Simulation summary

DFT (PBEsol) run on NaIn2TiCl6 in R-3 finished: magnetic moment per atom = 0.1 μ_B/atom
HSE06 hybrid DFT run on Sc2HfN3 in P-3m1, No. 164 (remark: doubtful: it includes the strain energy of another functional's geometry) finished: heat of formation = -2.1 eV per atom